scalar-relativistic CCSD(T) gives a single gas-phase pair of neutral Mg and Ta atoms (head-on approach along the lowest potential curve found, at the stated c.m. energy) (remark: not checked against measurements; lacks spin-orbit coupling, which matters here; less sure, as one determinant describes the pair poorly) a turning-point distance for a collision energy of 1 eV of 2.260 Å.
PBEsol ΔSCF on r²SCAN geometries gives a F interstitial defect in 4H-silicon carbide [P6_3mc, #186] (4H polytype, charge +1, atom: F with 1 C at 1.50 Å and 1 Si at 1.68 Å, part of the defect) (remark: such values missed their lab check, which had only other elements) a F 1s binding energy minus that of fluorine substituting for carbon in charge state +1 of 0.54 eV.
RPBE//rev-vdW-DF2 predicts that the reaction MoCp(CO)2(NO)* + O* → Mo(CO)2(NO)* + cyclo[CH(O)CHCHCHCH]* on Mo(111) (remark: only an estimate, as no saddle converged) has an activation barrier with respect to the separately adsorbed reactants of 2.41 eV.
B2GP-PLYP-D3(BJ)//ωB97X-D3(BJ) gives dissociative attachment of a free electron to an isolated BiH molecule to form Bi⁻ and H (remark: not checked against measurements) a thermodynamic threshold (T = 0 K) of 1.08 eV.
DFT-r2SCAN gives substitutional Ti at the Al site of the Σ5 (310)[001] symmetric tilt grain boundary in CsCl-type NiAl (solute at its minimum-energy site, area per solute 0.78 nm²) a solute-to-nearest-Ni distance for the Ti solute of 2.43 Å, a solute-to-nearest-Al distance for the Ti solute of 2.84 Å and a Voronoi cell volume of the Ti solute of 12.9 Å3.
harmonic transition-state theory on r²SCAN+rVV10//rev-vdW-DF2 predicts that the reaction cyclo[BBB]* → BBB* on Rh(211) (remark: the same calculation in rev-vdW-DF2 missed its lab check on barriers; the saddle has no imaginary mode on a rigid slab; the barrier may be too low, as DFT didn't follow the whole path; the slab's lower magnetic state isn't used) has a log10 of the forward rate coefficient in s⁻¹ at 200 °C of 12.2, a log10 of the forward rate coefficient in s⁻¹ at 300 °C of 12.3 and a log10 of the forward rate coefficient in s⁻¹ at 400 °C of 12.4.
HISS gives substitutional N in germanium (total magnetic moment 1 μB for q = 0 and 0 μB for q = -1, metastable configuration at q = 0) (remark: from an extrapolated curve; such barriers missed their lab check, and real ones can be far lower) a classical electron-capture energy barrier from the crossing of the configuration-coordinate curves, initial charge 0 of 0.03 eV and a classical barrier for hole capture at charge state -1 (configuration-coordinate diagram) of 0.02 eV.
r²SCAN-D4/SMD//B3LYP-D4 predicts that aqueous-phase silicon–oxygen bond scission by HF with H3O⁺ participation in silicon oxynitride modeled as the Si(NHSiH3)2(OH)-OSiH3 cluster (microsolvated by 3 additional H2O, c(preassociated etchant) = 1 mol/L, associative path) (remark: this method missed its lab check) has a ΔG_RC relative to isolated reactants (T = 25 °C) of 15.5 kJ mol⁻¹, a ΔG_TS1 referenced to the separate reactants (Si–F bond making and H transfer, T = 25 °C) of 31.0 kJ mol⁻¹, a relative Gibbs energy of intermediate 1 (adduct, 25 °C, separated reactants = 0) of -15.8 kJ mol⁻¹, a ΔG of TS2 vs. separated reactants (H transfer, 25 °C) of -2.0 kJ mol⁻¹, a Gibbs free energy change from the separated reactants to the second intermediate, an adduct, at 25 °C of -27.6 kJ mol⁻¹ and a TS3 free energy referenced to the free reactants (Si-O bond making, 25 °C) of -1.6 kJ mol⁻¹.
r²SCAN + T-matrix and Boltzmann transport predicts that a substitutional Si impurity at the As site in gallium arsenide (-1 charge state, 1 × 10²⁰ defects per cm³, excluding phonon scattering by free carriers) (remark: this method missed its lab check on dopants that give free carriers; the defect's scattering is probably a little low) has a mean phonon-defect scattering rate τ⁻¹ at 0.5 THz from the force-constant perturbation V_K alone of 0.00086 ns⁻¹, a mean phonon-defect scattering rate τ⁻¹ at 1 THz from the force-constant perturbation V_K alone of 0.020 ns⁻¹, a mean phonon-defect scattering rate τ⁻¹ at 1.5 THz from the force-constant perturbation V_K alone of 0.27 ns⁻¹, a mean phonon-defect scattering rate τ⁻¹ at 2 THz from the force-constant perturbation V_K alone of 4.0 ns⁻¹, a mean phonon-defect scattering rate τ⁻¹ at 3 THz from the force-constant perturbation V_K alone of 3.9 ns⁻¹ and a mean phonon-defect scattering rate τ⁻¹ at 4 THz from the force-constant perturbation V_K alone of 0.33 ns⁻¹.
DFT-r2SCAN predicts that an In atom (bonded to 5 O; to 6 O without the defect; 2.64 Å from the defect) at an O vacancy (charge +2; the missing O was bonded to 2 In and 1 Zn; nearest metals Zn at 2.0 Å, In at 2.0 Å, In at 2.6 Å, Ga at 3.1 Å and Ga at 3.2 Å) in InGaZnO4 (amorphous, quench rate = 270 K/ps) (remark: not checked against measurements; a learned potential made the glass; without the cell's charged background, about 0.2 eV higher per unit of positive charge; with the core hole its sign may differ) has an initial-state In 1s core-level binding energy shift relative to the In average in the defect-free film of -0.06 eV and an In 1s binding energy shift in the initial-state approximation, relative to the same atom without the defect of 0.61 eV.
r²SCAN+rVV10 predicts that polar orthorhombic (Pca21) HfO2 with Ti on 6.25% of the cation sites ((111) film at +1% biaxial strain, one quasi-random Hf30Ti2O64 cell, uniform polarization reversal with oxygen crossing the cation planes, through Pbcm) (remark: this method missed its lab check; real films switch at far lower fields) has a forward intrinsic coercive field (maximum-slope estimate from the switching path) of 16.5 MV/cm and an intrinsic switching field from the maximum slope of the energy path, backward of 17.3 MV/cm.
DFT-PBEsol predicts that platinum cluster containing 5 atoms, supported on tungsten(110) (most stable configuration found, no reaction with the surface) (remark: the same calculation in r2SCAN+rVV10 missed its lab check) has a cluster binding energy per atom vs. separated adatoms on the surface (positive = bound) of 0.20 eV, a dissociation energy for loss of one atom as an isolated adatom of 0.34 eV, a formation energy per atom relative to the bulk metal of -0.88 eV and a dissociation energy into adsorbed 3-atom and 2-atom clusters of 0.54 eV.
PBEsol on rescaled r²SCAN geometries predicts that the Cu_Al-B_i pair in aluminum [Fm-3m, #225] (supercell: 108 sites, separation: 2.11 Å, shared host neighbors: none, Al neighbors of B: 5) (remark: not checked against measurements; takes r2SCAN's k-mesh correction, which is too large for this functional; may not be converged with the k-mesh) has a binding energy (positive for attraction) of 0.036 eV.
optB88-vdW//rev-vdW-DF2 predicts that the reaction cyclo[CH2CH2CHCHCH]* → CpH* + H* on Sc/Si-terminated ScSi(010) (axes c < a < b) (remark: the same calculation in rev-vdW-DF2 missed its lab check; the barrier may be too low, as DFT didn't follow the whole path) has a transition-state energy relative to the adsorbed reactant of 0.83 eV.
RPBE//rev-vdW-DF2 gives atomic O adsorbed on Si-terminated hexagonal MoSi2(10-11) (remark: the same calculation in rev-vdW-DF2 missed its lab check) a formation energy with H2O(g) and H2(g) as reference states of -0.70 eV.
scalar-relativistic CCSD(T) gives an isolated pair of neutral Co and Ge atoms (lowest electronic state found, classical scattering by the repulsive part of the potential, by centre-of-mass energy) (remark: not checked against measurements; less sure, as one determinant describes the pair poorly) a σ_m at 100 eV of 3.56 Å².
DFT-r2SCAN predicts that a substitutional Mg impurity at the Hf site next to a substitutional Si impurity at the Hf site in m-hafnium oxide (charge state -2, C1 symmetry) has an average distance between the defect Si atom and 4 neighboring O atoms of 1.667 Å and a net μ_spin of 0 μB.
binary-encounter-Bethe (BEB) theory on Hartree-Fock orbitals with an ωB97M-V threshold predicts that gaseous BiF4 (name: bismuth tetrafluoride) (remark: not checked against measurements; its ionization threshold is unsure) has a maximum total electron-impact ionization cross section of 6.84 Å² and an electron impact energy at maximum σ_ion of 115 eV.
r²SCAN + T-matrix and Boltzmann transport predicts that interstitial Ag in diamond cubic Si [Fd-3m] (charge +1, no free-carrier scattering) (remark: this method missed its lab check on dopants that give free carriers) has a critical defect density n_c for a 10% loss of lattice thermal conductivity (LTC) at 300 K of 2.2e+18 per cm³ and a critical defect density n_c for a 50% loss of lattice thermal conductivity (LTC) at 300 K of 5.3e+19 per cm³.
DFT-r2SCAN gives wurtzite GaN with 8.33% Ca and 8.33% Si on the cation sublattice (no applied stress, one quasirandom Ga40Ca4Si4N48 supercell, single-domain homogeneous reversal by way of the h-BN-type structure) (remark: the same calculation in r2SCAN+rVV10 missed its lab check; real films switch at far lower fields) a forward intrinsic coercive field (maximum-slope estimate from the switching path) of 43.3 MV/cm and an intrinsic switching field from the maximum slope of the energy path, backward of 45.1 MV/cm.
r²SCAN+rVV10 gives halite-type AlN with erbium replacing 4.17% of the host cations (zero stress, one Al46Er2N48 special quasirandom structure (SQS)) a volume per cation site of 17.01 Å3.
rev-vdW-DF2 gives Mo(HBr)(NH2)Br2 adsorbed on Mo/N-terminated β-Mo2N(001) (remark: this method missed its lab check; some starts fell apart, so it may be short-lived) an E_f (vs. Mo(s), HBr(g), NH3(g), H2(g)) of -4.41 eV.
r²SCAN + harmonic transition-state theory predicts that an O vacancy near the interface of GeO2 on Ge(001) (0.6 Å into the amorphous GeO2 from interface 1, total charge 0, reaction: Ge-Ge + H2O → Ge-OH + H-Ge) (remark: one path at one site in one model; an end point may not be fully relaxed; may include a change elsewhere in the stack; only H's modes are counted, with one too many at the saddle; no tunnelling; not checked against measurements) has a KIE (k_H/k_D) of the reverse reaction at 125 °C of 0.5 and a KIE (k_H/k_D) of the reverse reaction at 400 °C of 0.7.
harmonic transition-state theory on rev-vdW-DF2 gives the reaction Al(CH3)(Cp)* → Al(Cp)* + CH3* on Al-terminated γ-TiAl(110) (remark: this method missed its lab check on barriers) a log10 of the forward rate coefficient in s⁻¹ at 200 °C of 12.0, a log10 of the forward rate coefficient in s⁻¹ at 300 °C of 12.1, a log10 of the forward rate coefficient in s⁻¹ at 400 °C of 12.2 and a log10 of the reverse rate constant in s⁻¹ at 300 °C, per site at unit coverages of 11.2.